| crystal | space group | theory | calculated energy band gap [eV] |
|---|---|---|---|
| PbAgCl₃ | R3c, no. 161 | HSE06 | 4.2 |
| TaBi₂SbO₈ | P-1, no. 2 | HSE06 | 4.0 |